Computed values

Q: What does PBE0-D3(BJ)//ωB97X-D3(BJ) give for the gas-phase reaction Si(CH3)3(OCH3) + Si(NH2)(OSiH3)3 → Si(CH3)3(NHSi(OSiH3)3) + CH3OH (second reactant: a molecular model of an amino group on oxide; surface modeled: silicon oxynitride) (remark: not checked against measurements)?
A: The ΔH_rxn at 298 K is 23.5 kJ mol⁻¹.

Q: What does r²SCAN-D4//ωB97X-D3(BJ) give for the gas-phase ligand exchange SiHCl3 + Al(N(CH3)2)3 → SiHCl2N(CH3)2 + Al(N(CH3)2)2Cl (remark: not checked against measurements)?
A: The ΔH_rxn at 298 K is -64.9 kJ mol⁻¹.

Q: What does ωB97M-V//ωB97X-D3(BJ) give for the metathesis reaction MoO2I2 + Al(CH3)3 → MoO2(CH3)I + Al(CH3)2I in the gas phase (remark: not checked against measurements)?
A: The ΔH_rxn at 298 K is -40.3 kJ mol⁻¹, the Gibbs free energy of the products relative to the reactants at 100 °C and 1 bar is -45.5 kJ mol⁻¹, the Gibbs free energy of the products relative to the reactants at 200 °C and 1 bar is -47.4 kJ mol⁻¹, the Gibbs free energy of the products relative to the reactants at 300 °C and 1 bar is -49.3 kJ mol⁻¹ and the Gibbs free energy of the products relative to the reactants at 400 °C and 1 bar is -51.4 kJ mol⁻¹.

Q: What does CCSD(T)//PBE0-D3(BJ) give for the gas-phase reaction Al(CH3CH(CH2)CH3)2(dmap) → Al(CH3CH(CH2)CH3)(dmap) + CH3CH(CH2)CH3 (dmap: 1-dimethylamino-2-propoxide) (remark: not checked against measurements)?
A: The enthalpy of reaction at 298 K is 346.5 kJ mol⁻¹.

Q: What does r²SCAN-D4//PBE0-D3(BJ) give for the gas-phase reaction Al(C2H5)2(MeCp) → Al(MeCp) + CH3CH2CH2CH3 (remark: not checked against measurements)?
A: The enthalpy of reaction at 298 K is 33.1 kJ mol⁻¹.

Q: What does ωB97M-V//PBE0-D3(BJ) give for the gas-phase reaction SeEt2 → SeHEt + C2H4 (remark: not checked against measurements)?
A: The enthalpy of reaction at 298 K is 93.4 kJ mol⁻¹, the ΔrG (298 K, 1 bar) is 44 kJ mol⁻¹, the ΔrG (500 K, 1 bar) is 9 kJ mol⁻¹ and the ΔrG (700 K, 1 bar) is -25 kJ mol⁻¹.

Q: What does ωB97M-V//PBE0-D3(BJ) give for the gas-phase reaction FeCp2 + H2O → FeCp(OH) + CpH (remark: not checked against measurements; unsure, as CCSD(T) disagrees)?
A: The enthalpy of reaction at 298 K is 116.5 kJ mol⁻¹, the ΔrG (298 K, 1 bar) is 88 kJ mol⁻¹, the ΔrG (500 K, 1 bar) is 69 kJ mol⁻¹ and the ΔrG (700 K, 1 bar) is 50 kJ mol⁻¹.

Task: estimate the r²SCAN-D4//PBE0-D3(BJ) result for the gas-phase reaction VOCl3 + HF → VOFCl2 + HCl (remark: not checked against measurements).
Answer: enthalpy of reaction at 298 K -14.2 kJ mol⁻¹